Calculated properties

When MoOCl4 adsorbed on a full inhibitor layer of acetylacetone (enol) (bound by Hacac + OH* → C5H7O2* + H2O; 3.6 per nm²), less one molecule per cell, on amorphous Al$_{2}$O$_{3}$ with 7.2 OH per 100 Å² of surface (surface cell area 1.11 nm²) is calculated with transition-state theory on HSE06-D3(BJ)//r²SCAN+rVV10 (remark: not checked against measurements; a better pose may have been missed; its electronic state is in doubt; one patch of a glass that a learned potential made; the slab has a lower form; with estimated vibrations), the Arrhenius activation energy for molecular desorption (400 °C) is 0.57 eV, the log10[k$_{des}$,mol (s⁻¹)] at 250 °C is 11.1, the log10[k$_{des}$,mol (s⁻¹)] at 400 °C is 12.3 and the log10[k$_{des}$,mol (s⁻¹)] at 550 °C is 13.1.
When gaseous PtCl2(CO)2 (10 Pa in N$_{2}$ diluent (100 Pa)) is calculated with unimolecular rate theory on ωB97M-V//PBE0-D3(BJ) (remark: this method missed its lab check on main-group rates), the upper bound on the total one-step unimolecular decomposition rate constant, as log10(k/s⁻¹), at 100 °C is -5.8, the upper bound on the total one-step unimolecular decomposition rate constant, as log10(k/s⁻¹), at 200 °C is -1.7, the upper bound on the total one-step unimolecular decomposition rate constant, as log10(k/s⁻¹), at 300 °C is 0.8, the upper bound on the total one-step unimolecular decomposition rate constant, as log10(k/s⁻¹), at 400 °C is 2.4 and the lower-limit temperature for total one-step unimolecular decomposition at 0.01 s⁻¹ is 190 °C.
We ran r²SCAN on an O atom (bonded to 2 In and 1 Ga; 3.35 Å from the defect) at an O vacancy holding two H (charge 0; as two H on metals; the missing O was bonded to 1 In and 2 Ga; nearest metals Ga at 1.9 Å, In at 2.4 Å, In at 3.1 Å, Ga at 3.3 Å and Ga at 3.4 Å) in non-crystalline In-Ga oxide of metal composition In:Ga = 1:2 (remark: not checked against measurements; a learned potential made the glass; includes a lasting rearrangement of the glass; with the core hole its sign may differ) and found that its O 1s binding energy shift in the initial-state approximation, relative to the O mean in the pristine film is -0.55 eV and its O 1s binding energy shift in the initial-state approximation, relative to the same atom without the defect is -0.11 eV.
When ZrO$_{2}$:Cr (12.5 cat%) in the monoclinic P21/c phase with compensating V_O on 3.12% of sites (σ = 0, single SQS configuration, Zr$_{28}$Cr$_{4}$O$_{62}$) is calculated with r²SCAN+rVV10, the Bader charge of Cr (average) is 1.86 e, the Bader charge of Zr (average) is 2.67 e and the Bader charge of O (average) is -1.33 e.
We ran transition-state theory on rev-vdW-DF2//r²SCAN+rVV10 on the reaction [C4H9S]* + Ru(dmbd)(CO)3 → [C4H9S]Ru(dmbd)(CO)2* + CO (Ru(dmbd)(CO)3 = tricarbonyl(2,3-dimethylbutadiene)ruthenium) at a full inhibitor layer of butanethiol (bound by BuSH → C4H9S* + ½ H2; 5.6 per nm²) on clean TiN (100) facet (10 Pa gas pressure, 1.78 nm² cell) (remark: not checked against measurements; from a constrained structure, not a true saddle; its electronic state is in doubt; the final products' energy is unknown; the reference layer relaxed to a lower form; with estimated vibrations) and found that its log10 of the site-normalized net reaction rate in s⁻¹ at 150 °C, with competing channels neglected is -64.7, its log10 of the site-normalized net reaction rate in s⁻¹ at 250 °C, with competing channels neglected is -53.0 and its log10 of the site-normalized net reaction rate in s⁻¹ at 350 °C, with competing channels neglected is -45.0.
When interstitial F next to interstitial H in diamond cubic Si (space group Fd-3m) (in its lowest form at each charge) is calculated with r²SCAN, the V$_{rel}$ (q = 0) is 15.3 Å^3, the biaxial strain coefficient of the formation energy, (001) plane, tensile strain positive, charge state q = 0 is -117 meV/%, the lowest slope of formation energy vs. tensile strain among defect orientations, uniaxial stress along [110], charge 0 is -95 meV/% and the highest slope of formation energy vs. tensile strain among defect orientations, uniaxial stress along [110], charge 0 is -15 meV/%.
We ran transition-state theory on optB88-vdW//r²SCAN+rVV10 on the reaction BuCCH → C6H9* + H* (by C-H scission, opening one of the surface's Si-O bonds; BuCCH = 1-hexyne) on amorphous SiO2 with 4.1 OH per nm² (1.45 nm² cell, gas at 10 Pa) (remark: r2SCAN+rVV10 missed its lab check on sticking probabilities; a higher saddle may lie on the way; one patch of a glass that a learned potential made; the product can fall back, so it assumes a further step that takes 1 s; the slab has a lower form; with estimated vibrations) and found that its log10 of the site-normalized net reaction rate in s⁻¹ at 150 °C, with competing channels neglected is -13.6, its log10 of the site-normalized net reaction rate in s⁻¹ at 250 °C, with competing channels neglected is -12.1, its log10 of the site-normalized net reaction rate in s⁻¹ at 350 °C, with competing channels neglected is -12.4 and its log10 of the site-normalized net reaction rate in s⁻¹ at 450 °C, with competing channels neglected is -12.7.
When the gas-phase reaction SbI3 → SbI2 + I is calculated with ωB97M(2)//PBE0-D3(BJ), the bond dissociation enthalpy at 298 K is 199.9 kJ/mol.
When the Ge$_{Ga}$-Va$_{Ga}$ associate in monoclinic gallium(III) oxide (charge 0, spin 1, on the Ga site with 4 O at a mean 1.84 Å and the Ga site with 4 O at a mean 1.84 Å, about C2h symmetry, nucleus: O with 4 Ga at 1.88 to 2.10 Å, 2.74 Å from the atom with the most spin, mean of 4 alike) is calculated with HSE, the ¹⁷O A$_{iso}$ is -2.17 MHz, the anisotropic ¹⁷O hyperfine coupling constant b (A∥ = a + 2b) is -2.35 MHz, the ¹⁷O quadrupole coupling constant is -2.32 MHz, the η is 0.39, the spin density integrated over the atom's Voronoi cell is 0.024 electrons and the spin-up minus spin-down s occupation in the atom's PAW sphere is 0.001 electrons.
We ran rev-vdW-DF2//r²SCAN+rVV10 on the reaction Si3H8(g) → Si2H5* + SiH3* (dissociative adsorption; Si2H5 goes to the Ge atom and SiH3 to the Si atom) at the two atoms of one dimer (bare Si and bare Ge) on H/Si(001)-(2×1), H-covered everywhere but the reaction site (2.36 nm² supercell) (remark: r2SCAN+rVV10 missed its lab check on barriers) and found that its E$_{a}$ from the adsorbed state is 0.37 eV, its transition-state energy relative to the separated reactants is -0.21 eV, its reverse barrier is 2.08 eV and its overall reaction barrier, maximum energy rise from any state to a subsequent state is 0.37 eV.
When a nonpolar o-phase (Pbcn) ZrO$_{2}$ (101) film with 5 layers of metal ions and vacuum on both sides (Miller indices referred to a 5.0 × 5.6 × 5.2 Å cell, clean surface) is calculated with r²SCAN+rVV10 (remark: not checked against measurements; the Pbcn crystal isn't quite a minimum; the film left that phase as it relaxed, and what it became depends on the search), the separation of cation layers 1 and 2 (layer 1 at the face with the higher vacuum level) is 0.944 Å, the separation of cation layers 2 and 3 (layer 1 at the face with the higher vacuum level) is 2.191 Å, the separation of cation layers 3 and 4 (layer 1 at the face with the higher vacuum level) is 1.745 Å and the separation of cation layers 4 and 5 (layer 1 at the face with the higher vacuum level) is 1.356 Å.
When a single H trapped at an O vacancy in amorphous In–Ga–O with an In:Ga cation ratio of 1:5 is calculated with HISS (remark: a learned potential made the glass; not checked against measurements), the σ over sites of the H insertion energy per atom, from H$_{2}$ gas into the vacancy, empty charge state 0, filled charge state +1, E$_{F}$ = CBM is 0.44 eV and the σ over sites of the H insertion energy per atom, from H$_{2}$ gas into the vacancy, empty charge state +2, filled charge state +1, E$_{F}$ = CBM is 0.68 eV.
When the hcp Ti(0001) / C54 TiSi2(001) junction (lowermost crystal listed first, lattice-matched at 19:7 surface cells with up to 0.9% strain, close-packed rows rotated in plane by 11° from the preceding crystal's, axes a, b, c in order of increasing length) is calculated with r²SCAN (remark: this method missed its lab check; an idealized interface), the work of adhesion between lower Ti and upper TiSi$_{2}$ is 3.74 J/m2.
When Ta at the Cu(111)/TiN(111) coincidence interface with Ti-terminated TiN (one solute atom per 0.66 nm², with TiN strained -2.4% and -2.4% to fit a 4:3 surface-cell match at 30° rotation) is calculated with GGA-PBEsol (remark: the same calculation in r2SCAN missed its lab check; an idealized interface, with no sites tried inside the TiN; the conductor would break within itself first), the Rice-Wang change in work of separation per solute atom, solute on the TiN fracture surface (negative if embrittling) is 1.71 eV.
We ran r²SCAN on r²SCAN+rVV10 geometries on an Al vacancy at the 180° domain wall on (21-30) in wurtzite AlN (IDB*, kink density 1 per 2.5 cells, wall displacement via kink migration, charge -3, wall coverage one defect per 82 Å²) (remark: not checked against measurements; uncorrected for its images' field, which can attract the wall) and found that its E$_{bind}$ (defect–wall, positive when attractive) is 0.590 eV and its magnitude of ΔE between the domains on either side of the wall is 0.000 eV.
We ran r²SCAN+rVV10//rev-vdW-DF2 on the reaction Rh(CH2CHCHCH2)Cp(g) + 18 HCOOH(g) → Rh(s) + 27 CO(g) + 29/2 H2(g) + 9 H2O(g) (remark: this method missed its lab check, putting depositions too far uphill) and found that its reaction energy without zero-point or thermal corrections is 30.22 eV, its reaction free energy at 200 °C with each gas at 1 bar is 4.48 eV, its reaction free energy at 300 °C with each gas at 1 bar is 0.04 eV and its reaction free energy at 400 °C with each gas at 1 bar is -4.42 eV.
When an In atom (neighbours O at 2.09, 2.10, 2.16 and 2.18 Å; nearest metal In at 3.31 Å; 1.98 Å from the defect) with the most spin in its sphere at an O vacancy (charge +1; the missing O was bonded to 4 In; nearest metals In at 2.0 Å, In at 2.2 Å, In at 2.3 Å, In at 2.7 Å and In at 3.4 Å) in glassy In$_{2}$O$_{3}$ is calculated with r²SCAN (remark: a learned potential made the glass; it may ionize in a larger cell; this form is never the stable one in HSE06), the s-like net spin within the atom's PAW radius is 0.057 electrons, the p-projected spin density integrated over the atomic PAW sphere is 0.044 electrons and the n$_{d}$↑ − n$_{d}$↓ in the atom's PAW sphere is 0.008 electrons.
When niobium nitride (NbN) (space group Fm-3m) (under [110] uniaxial tensile stress) is calculated with r²SCAN (remark: in r2SCAN the structure is unstable, or nearly so, even before it's strained), the strain energy at 7.2% tensile strain is 35.4 meV per atom and the strain energy at 7.5% tensile strain is 37.7 meV per atom.
When wurtzite-structure GaN with 33.3% of its cation sites occupied by In (film orientation (0001), -1% biaxial strain, single quasi-random Ga$_{32}$In$_{16}$N$_{48}$ supercell, mono-domain) is calculated with r²SCAN+rVV10 (remark: not checked against measurements), the piezoelectric coefficient e$_{33}$ is 0.85 C/m², the piezoelectric coefficient e$_{31}$ is -0.60 C/m², the piezoelectric coefficient e$_{15}$ is -0.42 C/m² and the e31,f piezoelectric coefficient of a substrate-clamped film is -0.86 C/m².
We ran optB88-vdW//rev-vdW-DF2 on the surface reaction Ta(NH$_{2}$)Br$_{2}$(a) → Ta(NH$_{2}$)Br(a) + Br(a) on the N termination of ε-TaN(10-11) (remark: the same calculation in rev-vdW-DF2 missed its lab check) and found that its activation energy from the adsorbed reactant is 0.09 eV.
When gaseous CuCp(PH3) (name: (cyclopentadienyl)(phosphine)copper) is calculated with ωB97M-V//ωB97X-D3(BJ), the C 2p weight in the hole orbital created by vertical ionization is 79 %, the Cu 3d weight in the hole orbital created by vertical ionization is 16 % and the r$_{rms}$ of the orbital vacated on vertical ionisation is 1.9 Å.
We ran r²SCAN on polar orthorhombic ZrO$_{2}$ (space group 29) with a cation-site Ce fraction of 12.5% (film orientation (001), -2% biaxial strain, Zr$_{28}$Ce$_{4}$O$_{64}$ simulation cell, one quasi-random structure) (remark: not checked against measurements) and found that its a-axis lattice parameter is 5.217 Å, its cell parameter b is 5.021 Å and its c lattice parameter is 5.226 Å.
When an O atom (bonded to 1 In and 2 Ga; 2.80 Å from the defect) at interstitial H (charge -1; as H on metal; nearest metals Zn at 1.7 Å, In at 1.8 Å, Ga at 2.9 Å, Zn at 3.0 Å and In at 3.2 Å) in glassy InGaZnO$_{4}$ is calculated with r²SCAN (remark: such values missed their lab check; a learned potential made the glass; usually not the lowest form at this charge; includes a lasting rearrangement of the glass), the ¹⁷O quadrupole coupling constant (C_Q) is 5.83 MHz and the quadrupole asymmetry parameter η is 0.27.
We ran r²SCAN+rVV10 on CO$_{2}$ on an otherwise clean W(110) surface (coverage 0.88 per nm², reacted: split into CO (on W) and O (on W), 1 C-O bond opened) (remark: this method missed its lab check; other products may be lower) and found that its energy of reactive adsorption from the gas phase, negative for exothermic adsorption is -3.66 eV.
When an isolated system of one neutral oxygen atom and one neutral potassium atom (lowest-energy state found, classical scattering from the repulsive branch, as a function of c.m. collision energy) is calculated with scalar-relativistic r²SCAN (remark: not checked against measurements), the σ$_{m}$ at 100 eV is 2.07 Å², the σ$_{m}$ at 300 eV is 1.22 Å², the σ$_{m}$ at 1000 eV is 0.546 Å² and the σ$_{m}$ at 3000 eV is 0.216 Å².
When Ca-Si co-doped wurtzite Al$_{0.67}$Sc$_{0.33}$N with 8.33% Ca and 8.33% Si on the cation sites (σ = 0, single SQS configuration, Al$_{24}$Sc$_{16}$Si$_{4}$Ca$_{4}$N$_{48}$) is calculated with r²SCAN+rVV10, the mean Z*$_{⊥}$(Al), perpendicular to c is 2.67 e, the average Born effective charge of Al along the c axis is 2.74 e, the mean Z*$_{⊥}$(Sc), perpendicular to c is 2.99 e, the average Born effective charge of Sc along the c axis is 3.27 e, the mean Z*$_{⊥}$(Si), perpendicular to c is 3.21 e and the average Born effective charge of Si along the c axis is 3.34 e.
We ran PBE0-D3(BJ) on gaseous GaF3(CO) and found that its Ga-F bond length (central atom to ligand) is 1.732 Å, its Ga-C bond length (central atom to ligand) is 2.270 Å, its q$_{IAO}$ of the central Ga is 1.44 e and its QTAIM charge on the central Ga is 2.06 e.
When the reaction O-H* + (O)2Hf(NEtMe)2* → (O)3Hf(NEtMe)* + HNEtMe (later ligand exchange; following O-H* + Hf(NEtMe)4 → O-Hf(NEtMe)3* + HNEtMe and then O-H* + O-Hf(NEtMe)3* → (O)2Hf(NEtMe)2* + HNEtMe; the grafted Hf is bonded to three O of the surface) on hydroxylated monoclinic HfO2(001), with 7.6 bridging OH per nm² (1.06 nm² cell) is calculated with HSE06-D3(BJ)//r²SCAN+rVV10 (remark: r2SCAN+rVV10 missed its lab check on barriers; may be largely strain), the energy barrier is 0.85 eV, the activation energy of the reverse reaction starting from the adsorbed products is 1.23 eV and the overall kinetic barrier for reaction and desorption (largest cumulative climb between any state and a later one) is 1.29 eV.
When the gas-phase reaction ZrCl3(dmae) → ZrCl3 + dmae (dmae: 2-dimethylaminoethoxo) is calculated with PBE0-D3(BJ), the reactant Zr-O distance to the leaving group is 1.927 Å, the reactant Zr-N distance to the leaving group is 2.512 Å, the total Wiberg-Mayer bond order to the dissociating ligand is 1.27, the QTAIM charge of the leaving ligand in the reactant is -0.52 e and the D$_{e}$ to unrelaxed fragments is 613 kJ/mol.
When atomic H adsorbed on bare NiAl(110) (coverage 1.08 per nm²) is calculated with vdW-DF2, the length of the shortest adsorbate-to-surface H-Ni bond is 1.74 Å.
We ran rev-vdW-DF2 on atomic I overlayer on the Ni-Si co-terminated (111) face of NiSi (supercell area of 1.16 nm²) and found that its work function of the adsorbate-covered surface at 3.5 per nm² is 4.93 eV, its layer-averaged Bader charge of the adsorbates at a surface density of 3.5 nm⁻² is -0.37 e, its work function of the adsorbate-covered surface at 4.3 per nm² is 4.87 eV, its layer-averaged Bader charge of the adsorbates at a surface density of 4.3 nm⁻² is -0.36 e, its work function of the adsorbate-covered surface at 5.2 per nm² is 4.92 eV and its layer-averaged Bader charge of the adsorbates at a surface density of 5.2 nm⁻² is -0.36 e.
We ran optB88-vdW//rev-vdW-DF2 on AlBr on the (321) surface of molybdenum (remark: the same calculation in rev-vdW-DF2 missed its lab check on binding energies; some starts fell apart, so it may be short-lived) and found that its free energy of adsorption with harmonic vibrational contributions at 200 °C and 10 Pa is -2.43 eV, its free energy of adsorption with harmonic vibrational contributions at 300 °C and 10 Pa is -2.19 eV and its free energy of adsorption with harmonic vibrational contributions at 400 °C and 10 Pa is -1.94 eV.